Computed values

Q: What does r2SCAN+rVV10 give for the etch step (*Ge)SiH(OH)2 + HF(g) → *GeH + SiHF(OH)2(g) (HF breaking the last Si-Ge back bond) on Ge(111):H (1 H per top Ge) (1.25 nm² cell) (remark: this method missed its lab check on barriers)?
A: The forward barrier from the adsorbed state is 1.44 eV, the transition state energy E_TS referenced to the free reactants is 0.94 eV and the backward activation energy E_a,b (adsorbed products as reference) is 2.35 eV.

Task: estimate the r²SCAN result for an O atom (bonded to 1 In and 2 Zn at 1.88 to 2.09 Å) in non-crystalline In–Ga–Zn oxide with [In]:[Ga]:[Zn] = 3:1:1 (defect-free, quenched sample 6) (remark: such values missed their lab check; a learned potential made the glass).
Answer: C_Q(¹⁷O) 4.58 MHz and electric-field-gradient (EFG) asymmetry η 0.77